Computed values

* Co2HfRu2Sc2Ti in P4mm, strained +3.38% in shear between [001] and [110]: DFT (PBEsol) density of states within about 0.2 eV of the Fermi energy 0.405 states/eV per atom, maximum spin magnetic moment on a single atom 0.001 μB, total energy per atom referenced to zero strain 3.238 meV/atom, shearing stress (τ) 2.059 GPa
* Mn7Ru in I4/mmm: LDA (VWN) (remark: not the ground state; doubtful) density of states within about 0.2 eV of the Fermi energy 1.492 states/eV per atom
* Co2IrNb in Amm2, +1% uniaxial deformation along [010]: DFT (PBEsol) density of states within about 0.2 eV of the Fermi energy 0.822 states/eV per atom, total energy per atom referenced to zero strain 1.424 meV/atom, uniaxial stress σ (positive in tension) 3.773 GPa
* FeCoGa in P63/mmc: DFT-LDA density of states within about 0.2 eV of the Fermi energy 0.763 states/eV per atom, spin polarization ratio near the Fermi energy -42.78 %, maximum spin magnetic moment on a single atom 2.343 μB
* PtMo2Se2Te4 in P-6m2, +2% biaxial strain in the (0001) plane, other dimensions held: r2SCAN+rVV10 density of states within about 0.2 eV of the Fermi energy 0.343 states/eV per atom, total energy per atom referenced to zero strain 7.870 meV/atom, average of the two in-plane principal stresses (tension taken as positive) 2.545 GPa
* BiNSc3 in Pm-3m, fixed Sc3InN cell: hybrid DFT (HSE06) density of states within about 0.2 eV of the Fermi energy 0.621 states/eV per atom, modulus of rigidity (Hill average) 59.70 GPa, aggregate Young's modulus Y (VRH) 153.3 GPa, elastic constant C11 194.2 GPa, elastic constant C12 80.35 GPa, elastic constant C44 61.61 GPa
* AuIn in Pnma, +1.2% uniaxial deformation along [100]: rev-vdW-DF2 density of states within about 0.2 eV of the Fermi energy 0.294 states/eV per atom
* Zr6RuRh in I4/mmm, -2.4% biaxial strain in the (001) plane: hybrid DFT (HSE06) density of states within about 0.2 eV of the Fermi energy 0.648 states/eV per atom, total energy per atom referenced to zero strain 15.57 meV/atom, average of the two in-plane principal stresses (tension taken as positive) -5.243 GPa
* AsCoNi in P-62m: DFT (PBEsol) density of states within about 0.2 eV of the Fermi energy 0.763 states/eV per atom
* MgO6RhZn2 in R3, at p = 5 GPa: WC density of states within about 0.2 eV of the Fermi energy 0.700 states/eV per atom
* CoMnNbSi2 in I-4m2: HSE12s (remark: not the ground state) density of states within about 0.2 eV of the Fermi energy 0.240 states/eV per atom, spin polarization ratio near the Fermi energy -23.42 %, maximum spin magnetic moment on a single atom 3.606 μB
* Mo2O3 in R-3c, +2% uniaxial strain along [11-20]: HLE17 density of states within about 0.2 eV of the Fermi energy 0.163 states/eV per atom
* CSc2 in P-3m1, -2.25% biaxial (0001) strain at constant perpendicular cell length: OFR2 density of states within about 0.2 eV of the Fermi energy 0.737 states/eV per atom, mean magnitude of the group velocity on the Fermi surface 2.178 10⁵ m/s, total energy per atom referenced to zero strain 16.45 meV/atom, average of the two in-plane principal stresses (tension taken as positive) -6.387 GPa
* Pt2S2Se4Ti in P3m1, fixed ZrPt2S2Se4 cell: r2SCAN+D3(BJ) density of states within about 0.2 eV of the Fermi energy 0.238 states/eV per atom
* AlGaNSb in P2/m: AM05 (remark: doubtful) density of states within about 0.2 eV of the Fermi energy 0.219 states/eV per atom
* Mo3Ti2 in R-3m: DFT (r2SCAN) density of states within about 0.2 eV of the Fermi energy 0.952 states/eV per atom